Mg3HgO4 (No. 156) by DFT-HSE06 -> theoretical band gap 1.34 eV